Task: estimate the PBEsol result for ordered Mg0.4Cd0.6Te (R3m, No. 160).
Answer: mean electron effective mass 0.10 electron masses

Task: estimate the PBEsol result for a sheet of LiSbSe2 (+2% biaxial strain in its plane).
Answer: energy relative to the unstrained cell 7.171 meV/atom and mean in-plane stress, positive in tension 2.821 N/m

Q: What does PBEsol give for VO2 (I41/amd)?
A: The density is 4.322 g/cm³, the mean distance to the nearest neighbour is 1.903 Å, the lattice constant a is 3.735 Å, the lattice constant c is 9.137 Å and the mean distance from the V site to its 6 nearest neighbours is 1.908 Å.
Experimentally, VO2 (monoclinic, P21/c) has a density of 4.65 g/cm³ (X-ray density).

Q: What does LDA give for Na3In (Fm-3m, No. 225) (keeping the Na3Hg lattice)?
A: The lowest optical phonon at the zone centre (negative if imaginary) is 122.1 cm⁻¹.

Task: estimate the r2SCAN result for AgInTe2 (R3m, No. 160) (remark: doubtful).
Answer: mean Fermi velocity 3.267 10⁵ m/s

Task: estimate the PBE+D3(BJ) result for PbSiP2 (P3m1, No. 156) (pressure: 2 GPa) (remark: without LO-TO splitting).
Answer: highest zone-center phonon frequency 537 cm⁻¹

Q: What does PBEsol give for a sheet of TiBr3 (on the lattice of TiCl3)?
A: The net magnetic moment is 0.25 μB per atom.

Q: What does PBEsol give for Hg2FI (I4mm)?
A: The mean electron effective mass is 0.69 electron masses.

Q: What does PBEsol give for ordered Ge0.5Sn0.5Si2N4 (P1, No. 1) (+1.2% uniaxial deformation along [100])?
A: The mean electron effective mass is 0.34 electron masses.

Task: estimate the PBEsol result for WMo2 (P-3m1, No. 164).
Answer: lattice constant a 4.438 Å, lattice constant c 2.720 Å, density 13.45 g/cm³ and mean distance to the nearest neighbour 2.716 Å

Task: estimate the PBE result for TaNb5N6 (P-6m2) (at 20 GPa).
Answer: change in volume -5.399 %

Task: estimate the mBJ result for ordered RbTa0.5Nb0.5O3 (Pm, No. 6) (keeping the K2TaNbO6 lattice).
Answer: computed band gap 2.94 eV